| Formula | Symmetry | Case | Method | Remark | Result |
|---|---|---|---|---|---|
| w-Al<sub>0.75</sub>Sc<sub>0.25</sub>N:B with B at 8.33% of cation sites | - | Al<sub>32</sub>Sc<sub>12</sub>B<sub>4</sub>N<sub>48</sub> SQS (one configuration), (0001) film strained biaxially by +3%, homogeneous +P to -P or reverse switching through the layered hexagonal structure | LDA | - | spontaneous polarization (half the charge switched along c) 101.8 μC/cm² |
| extra O atom at an interstitial site near the amorphous Al<sub>2</sub>O<sub>3</sub>/amorphous InGaZnO<sub>4</sub> interface | - | site in a-InGaZnO<sub>4</sub> at 2.3 Å from interface no. 1, bound to 2 O in the +2 state and to 2 Ga plus 1 Zn in the -2 state | TASK | one site in one model; a metastable level in HSE06; the glass itself may hold the carrier; the defect moves or rebonds away from this site; not converged with the cell's size; the same calculation in HSE06 missed its lab check | transition level above valence band of amorphous InGaZnO4 (0/-1) 0.70 eV |
| dissociation of gaseous MoO<sub>2</sub>(NH<sub>2</sub>)<sub>2</sub> into MoO<sub>2</sub>(NH<sub>2</sub>) and NH<sub>2</sub> | - | - | CCSD(T)//ωB97X-D3(BJ) | not checked against measurements; some of this molecule's thresholds have a large triples correction | bond dissociation energy at 0 K 3.76 eV |
| Hf<sub>0.5</sub>Zr<sub>0.5</sub>O<sub>2</sub> (polar orthorhombic Pca2₁) doped with Sc on 6.25% of the cation sublattice and charge-balanced by vacancies on 1.56% of O sites | - | on a (001) polar-phase template at +2% epitaxial strain, in its own energetically favored orientation, one Hf<sub>15</sub>Zr<sub>15</sub>Sc<sub>2</sub>O<sub>63</sub> quasirandom configuration | r2SCAN+rVV10 | - | mean Bader charge of Sc 2.12 e; mean Bader charge of Hf 2.73 e; mean Bader charge of Zr 2.69 e; mean Bader charge of O -1.36 e |
| bare TiN(100) surface | - | reaction [C4H9S]* + WCl5 → Cl* + [C4H9S]WCl4 at a full inhibitor layer of butanethiol (bound by BuSH → C4H9S* + ½ H2; 5.6 per nm²), less one molecule per cell,, supercell area 1.78 nm², p<sub>gas</sub> = 10 Pa | transition-state theory on optB88-vdW//r2SCAN+rVV10 | not checked against measurements; from a constrained structure, not a true saddle; in the adsorbed product the ligand only bridges to the surface; its electronic state is in doubt; other bonds change too; the reference layer relaxed to a lower form; the top may be a constrained point on the way into the layer; with estimated vibrations | log10 of the net rate per site in s⁻¹, ignoring competing reactions (250 °C) -3.5; log10 of the net rate per site in s⁻¹, ignoring competing reactions (400 °C) -3.0; log10 of the net rate per site in s⁻¹, ignoring competing reactions (550 °C) -2.6 |
| aqueous cleavage of the Hf-N bond of Hf(NH2)3-NHHf(NH2)3 (a cluster model of a nitrogen-rich nitride of Hf) by H3PO4 | - | 3 additional explicit waters, etchant concentration 1 mol/L, via initial coordination of the entering group to the metal | ωB97M-V/C-PCM//B3LYP-D4 | this method missed its lab check; includes the metal's uptake of water; the metal may hold too few waters; forms with a further bridge, which can be much lower, were left out | Gibbs energy of the reactant complex relative to the separated reactants (25 °C) -415.0 kJ/mol; Gibbs energy of the first transition state relative to the separated reactants (Hf-O forms, 25 °C) -415.0 kJ/mol; Gibbs energy of the first intermediate relative to the separated reactants (with the bond whole and a new group other than water on the metal, 25 °C) -539.6 kJ/mol; Gibbs energy of the second transition state relative to the separated reactants (H transfer, 25 °C) -496.8 kJ/mol; Gibbs energy of the second intermediate relative to the separated reactants (with the bond whole and a new group other than water on the metal, 25 °C) -509.3 kJ/mol; Gibbs energy of the third transition state relative to the separated reactants (Hf-O forms, 25 °C) -496.6 kJ/mol |
| the reaction CH3C(O)CHC(CH2)O* → CH3C(O)CHC(CH)O* + H* on Si-terminated CoSi2(111) | - | - | rev-vdW-DF2 | this method missed its lab check; the surface itself rearranges | activation barrier from the adsorbed reactant 0.87 eV |
| clean surface of InGaZnO<sub>4</sub> in the amorphous phase | - | C atom (in C8H24N4Ta; bonded to 3 H and N; one of 8 alike) of the adsorbed product of the step Ta(NMe2)5 → Ta(NMe2)4* + NMe2*, surface coverage 0.86 nm⁻² | HSE06 ΔSCF on r2SCAN+rVV10 geometries | not checked against measurements; one small patch, and a learned potential made the glass; the product may have lower forms | core-level C 1s binding-energy shift (relative to C bonded to 3 H and N in gaseous Ta(NMe2)5) 0.55 eV |
| Mn transport along the Σ9 (221) symmetric [1-10]-tilt grain boundary in face-centered cubic Cu | - | - | r²SCAN | this method missed its lab check | migration barrier of the pair of substitutional Mn and a vacancy on Cu sites (along [1-10]) 0.67 eV; migration barrier of the pair of substitutional Mn and a vacancy on Cu sites (along [11-4]) 0.94 eV |
| Ni5Al3 | Cmmm | Al on Ni's site, the 4e Ni site, with the a axis shorter than b | RPBE + defect scattering theory | not checked against measurements | residual resistivity in the dilute limit (averaged over directions) 19.2 μΩ cm per at.% |
| monoclinic ZrO<sub>2</sub> | - | point defect Os<sub>Zr</sub>, total magnetization (μB): 1 for q = -3, 0 for q = -4, metastable minimum for q = -3 | DD-r2SCAN | one charge is never the lowest (negative U); such values missed their lab check | relaxation energy (charge -3, from the geometry of charge -4) 0.93 eV; Huang Rhys factor (charge -3, from the geometry of charge -4) 21; effective phonon energy (charge -3, along the -3/-4 configuration coordinate) 36 meV; relaxation energy (charge -4, from the geometry of charge -3) 0.92 eV; Huang Rhys factor (charge -4, from the geometry of charge -3) 20; effective phonon energy (charge -4, along the -3/-4 configuration coordinate) 38 meV |
| Si* on Rh(111) | - | - | rev-vdW-DF2 | this method missed its lab check | formation energy (against SiH4(g) and H2(g)) -1.49 eV |
| amorphous SiO<sub>2</sub> with 4.1×10¹⁴ OH/cm² | - | reaction [C5H9O2]* + HfCp(NMe2)3 → NMe2* + [C5H9O2]Hf(C5H5)(NMe2)2 (HfCp(NMe2)3 = (cyclopentadienyl)tris(dimethylamido)hafnium) at a full inhibitor layer of pivalic acid (bound by tBuCOOH + OH* → C5H9O2* + H2O; 2.8 per nm²), A = 1.45 nm² per cell | rev-vdW-DF2//r2SCAN+rVV10 | not checked against measurements; one patch of a glass that a learned potential made; the slab has a lower form | reaction energy (from the separated reactants to the adsorbed products) -1.00 eV; reaction energy (from the separated reactants to the separated products) -0.90 eV |
| gas-phase reaction Si(CH3)3(NHSi(CH3)3) + B(OH)(OSiH3)2 → Si(CH3)3(OB(OSiH3)2) + Si(CH3)3(NH2) | - | second reactant: a molecular model of boron's hydroxyl; surface modeled: silica | transition-state theory with Eckart tunneling on PBE0-D3(BJ)//ωB97X-D3(BJ) | not checked against measurements | log10 of the rate constant in cm³ molecule⁻¹ s⁻¹ (100 °C, high-pressure limit) -27.1; log10 of the rate constant in cm³ molecule⁻¹ s⁻¹ (200 °C, high-pressure limit) -25.0; log10 of the rate constant in cm³ molecule⁻¹ s⁻¹ (300 °C, high-pressure limit) -23.6; log10 of the rate constant in cm³ molecule⁻¹ s⁻¹ (400 °C, high-pressure limit) -22.6 |
| gas-phase reaction SiCl3(NHMe) → SiCl3 + NHMe | - | - | ωB97M(2)//PBE0-D3(BJ) | not checked against measurements | bond dissociation enthalpy at 298 K 441.0 kJ/mol |
| Ir | Fm-3m, #225 | point defect P<sub>i</sub>, ground-state configuration, P adjacent to 6 Ir, P2 gas as the P reservoir | r²SCAN | not checked against measurements; the small cell strains the interstitial, raising its energy | solution energy (without zero-point energy) 2.32 eV; solution energy (with zero-point energy) 2.39 eV |